Calculated properties

Task: estimate the PBE+D3(BJ) result for rhombohedral Zn₂SnSiO₆ (R3, rhombohedral) ((0001) biaxial strain, ε = +0.8%).
Answer: electron effective mass m* 0.25 m₀

Q: What does GGA-PBE give for orthorhombic Hf₂ZrMoO₈ (Pmm2, orthorhombic) (remark: doubtful)?
A: The electron effective mass m* is 1.34 m₀.

Q: What does r2SCAN meta-GGA give for ZrHfO4 (P21) (on the lattice of ZrTiO4)?
A: The electron effective mass m* is 1.58 m₀.

Task: estimate the PBEsol+D3 result for orthorhombic MgCdZn₂O₄ (Amm2, orthorhombic).
Answer: electron effective mass m* 0.18 m₀

Q: What does WC give for rhombohedral MgCd₂Zn₂S₅ (R3m, rhombohedral)?
A: The electron effective mass m* is 0.17 m₀.

Q: What does optB88-vdW give for monoclinic Sn₄S₂TeSe (Pm, monoclinic) ((001) biaxial strain, ε = -2.4%)?
A: The electron effective mass m* is 0.30 m₀.

Task: estimate the GGA-PBEsol result for orthorhombic KLaTi₂O₆ (Pmm2, orthorhombic) (remark: doubtful).
Answer: electron effective mass m* 0.61 m₀

Task: estimate the PBE+D3(BJ) result for hexagonal WSeS (P6̄m2, hexagonal) ((0001) biaxial strain, ε = +1.2%).
Answer: electron effective mass m* 0.61 m₀

Task: estimate the GGA-PBEsol result for SnSiN2O (Cc).
Answer: electron effective mass m* 0.41 m₀

Q: What does r2SCAN meta-GGA give for tetragonal BaSrHf₂O₆ (P4/mmm, tetragonal) (uniaxial strain ε = +1% along [010])?
A: The electron effective mass m* is 0.49 m₀.

Task: estimate the WC result for a two-dimensional crystal of Sc₂SeTe₂.
Answer: electron effective mass m* 0.51 m₀

Q: What does GFN1-xTB (tight binding) give for W4Se7Te (P3m1) (+3% biaxial strain in the (0001) plane) (remark: doubtful)?
A: The electron effective mass m* is 0.74 m₀.

Q: What does vdW-DF-C09 give for hexagonal MoSSe (P6̄m2, hexagonal)?
A: The electron effective mass m* is 0.65 m₀.

Q: What does GGA-PBE give for Cs2SnCl3I3 (R3m)?
A: The electron effective mass m* is 0.31 m₀.

Task: estimate the WC result for akimotoite (MgSiO3) (R-3).
Answer: electron effective mass m* 0.40 m₀

Q: What does DFT-LDA give for orthorhombic Ag₃CuS₂ (Ibam, orthorhombic)?
A: The electron effective mass m* is 0.23 m₀.

Q: What does GGA-PBE give for trigonal LiBaGaF₆ (P312, trigonal)?
A: The electron effective mass m* is 0.60 m₀.

Task: estimate the r2SCAN meta-GGA result for tetragonal NaMn₂InTe₄ (I4̄2m, tetragonal) (uniaxial strain ε = +1.5% along [110]).
Answer: electron effective mass m* 0.73 m₀

Task: estimate the vdW-DF result for tetragonal Pb₂SnGeF₈ (P4mm, tetragonal).
Answer: electron effective mass m* 0.77 m₀

Q: What does AM05 give for ZrGe2SiO8 (P3m1)?
A: The electron effective mass m* is 0.48 m₀.

Task: estimate the GFN1-xTB (tight binding) result for orthorhombic InB₇N₈ (Cmm2, orthorhombic) (4 GPa).
Answer: electron effective mass m* 1.10 m₀

Task: estimate the GGA-PBEsol result for LaLuTaNbO8 (P2).
Answer: electron effective mass m* 2.29 m₀

Q: What does GLLB-SC give for Hf3ZrS8 (P2/m) (remark: doubtful)?
A: The electron effective mass m* is 0.64 m₀.

Task: estimate the rSCAN result for rutile HfO₂ ((001) biaxial strain, ε = +0.8%).
Answer: electron effective mass m* 0.75 m₀

Task: estimate the GGA-PBEsol result for PbCd2SeTe2 (Imm2).
Answer: electron effective mass m* 0.32 m₀

Task: estimate the revPBE result for orthorhombic ordered Ge₀.₂₅Si₀.₇₅O₂ (Fmm2, orthorhombic).
Answer: electron effective mass m* 0.62 m₀

Q: What does GGA-PBEsol give for trigonal Al₃As₂Sb (P3m1, trigonal) ((0001)-plane biaxial strain: +1%, cell clamped out of plane)?
A: The electron effective mass m* is 0.19 m₀.

Task: estimate the PBE+D3(BJ) result for lithium formate monohydrate (LiCH₃O₃) ((001) biaxial strain, ε = -1.5%).
Answer: electron effective mass m* 2.86 m₀

Task: estimate the r2SCAN meta-GGA result for CrF2 (P21/c) (+2.25% uniaxial strain along [100]) (remark: doubtful).
Answer: electron effective mass m* 2.49 m₀

Q: What does GGA-PBEsol give for orthorhombic ordered Sn₀.₂₅Si₀.₇₅C (Amm2, orthorhombic) (uniaxial strain ε = -0.8% along [100])?
A: The electron effective mass m* is 0.29 m₀.

Task: estimate the rev-vdW-DF2 result for In5Al2N7 (C2) (-0.8% biaxial strain in the (001) plane).
Answer: electron effective mass m* 0.09 m₀

Task: estimate the PBE+D3(BJ) result for orthorhombic Sb₂Se₃ (Pnma, orthorhombic) (uniaxial strain ε = -1% along [001]) (remark: doubtful: the k-points may have missed a band edge, or a crossing of bands).
Answer: electron effective mass m* 0.22 m₀
When unstrained Sb2Se3 (Pnma) is measured, the electron mass is 2.2 m_e.